Computed values

Crystal, Case, Method, Remark, Result
"N-transfer step from adsorbed NBN to the Ru(0001) surface, NBN* → BN* + N*", -, harmonic transition-state theory on RPBE//rev-vdW-DF2, -, "base-10 logarithm of the forward reaction rate constant in s⁻¹ at 200 °C 0.6; base-10 logarithm of the forward reaction rate constant in s⁻¹ at 300 °C 2.8; base-10 logarithm of the forward reaction rate constant in s⁻¹ at 400 °C 4.3; lg(k_rev/s⁻¹) at 300 °C, site-normalised, unit coverages -0.9"
step from cyclo[CCH2CH2CHCH(O)CH2CH2CH]* and O* (initial state) to cyclo[CCCH2CH2CH(O)CHCH2CH2]* and OH* (final state) on the Ir(211) facet, -, harmonic transition-state theory on r2SCAN+rVV10//rev-vdW-DF2, the same calculation in rev-vdW-DF2 missed its lab check on barriers, "log10 of the forward rate constant in site⁻¹ s⁻¹ at 200 °C and unit coverages -4.6; log10 of the forward rate constant in site⁻¹ s⁻¹ at 300 °C and unit coverages -1.5; log10 of the forward rate constant in site⁻¹ s⁻¹ at 400 °C and unit coverages 0.6; lg(k_rev/s⁻¹) at 300 °C, site-normalised, unit coverages -5.4"
dissociation of adsorbed Si2Cl6 into adsorbed SiCl2SiCl3 and Cl on Ni/Si-terminated NiSi(111) at a preadsorbed Si coverage of 2.6 nm⁻², supercell area of 1.16 nm², harmonic transition-state theory on rev-vdW-DF2, this method missed its lab check on clean surfaces' barriers, "base-10 logarithm of the forward reaction rate constant in s⁻¹ at 200 °C 8.0; base-10 logarithm of the forward reaction rate constant in s⁻¹ at 300 °C 8.7; base-10 logarithm of the forward reaction rate constant in s⁻¹ at 400 °C 9.2; lg(k_rev/s⁻¹) at 300 °C, site-normalised, unit coverages 0.4; log10 γ at 300 °C, γ = reaction probability per gas-surface collision -4.0"
"loss of one H atom from adsorbed N2H4 to the Rh(111) surface, leaving NH2NH* and H*, at a CH2CHCH2 precoverage of 3.0 per nm²", supercell area of 1.01 nm², harmonic transition-state theory on r2SCAN+rVV10//rev-vdW-DF2, the same calculation in rev-vdW-DF2 missed its lab check on clean surfaces' barriers; the slab's lower magnetic state isn't used, "base-10 logarithm of the forward reaction rate constant in s⁻¹ at 200 °C 7.0; base-10 logarithm of the forward reaction rate constant in s⁻¹ at 300 °C 7.9; base-10 logarithm of the forward reaction rate constant in s⁻¹ at 400 °C 8.5; lg(k_rev/s⁻¹) at 300 °C, site-normalised, unit coverages 2.8"
"H-transfer step from adsorbed CH2CHCHO to the Cu(111) surface, CH2CHCHO* → CHCHCHO* + H*", -, harmonic transition-state theory on r2SCAN+rVV10//rev-vdW-DF2, the same calculation in rev-vdW-DF2 missed its lab check on barriers, "base-10 logarithm of the forward reaction rate constant in s⁻¹ at 200 °C 0.8; base-10 logarithm of the forward reaction rate constant in s⁻¹ at 300 °C 3.0; base-10 logarithm of the forward reaction rate constant in s⁻¹ at 400 °C 4.6; lg(k_rev/s⁻¹) at 300 °C, site-normalised, unit coverages 6.4; log10 γ at 300 °C, γ = reaction probability per gas-surface collision -3.7"
reaction Mo(C6H6)2* → Mo(cyclo[CCHCHCHCHCH])(C6H6)* + H* on Mo(110), -, harmonic transition-state theory on RPBE//rev-vdW-DF2, -, "base-10 logarithm of the forward reaction rate constant in s⁻¹ at 200 °C 7.2; base-10 logarithm of the forward reaction rate constant in s⁻¹ at 300 °C 8.3; base-10 logarithm of the forward reaction rate constant in s⁻¹ at 400 °C 9.0; lg(k_rev/s⁻¹) at 300 °C, site-normalised, unit coverages -14.4; log10 γ at 300 °C, γ = reaction probability per gas-surface collision -6.2"
reaction NH3* + O* → NH2* + OH* on the Al/Sc-terminated Al3Sc(111) surface, -, harmonic transition-state theory on RPBE//rev-vdW-DF2, -, "log10 of the forward rate constant in site⁻¹ s⁻¹ at 200 °C and unit coverages -1.4; log10 of the forward rate constant in site⁻¹ s⁻¹ at 300 °C and unit coverages 0.9; log10 of the forward rate constant in site⁻¹ s⁻¹ at 400 °C and unit coverages 2.5; lg(k_rev/s⁻¹) at 300 °C, site-normalised, unit coverages 8.5"
reaction TiCpCl3* + SiCl3* → TiCpCl2* + SiCl4* on Si-terminated C54-TiSi2(111), -, harmonic transition-state theory on optB88-vdW//rev-vdW-DF2, the same calculation in rev-vdW-DF2 missed its lab check on barriers; DFT didn't follow the whole path; further bonds break past the saddle, "log10 of the forward rate constant in site⁻¹ s⁻¹ at 200 °C and unit coverages 5.2; log10 of the forward rate constant in site⁻¹ s⁻¹ at 300 °C and unit coverages 6.3; log10 of the forward rate constant in site⁻¹ s⁻¹ at 400 °C and unit coverages 7.1; lg(k_rev/s⁻¹) at 300 °C, site-normalised, unit coverages 10.9"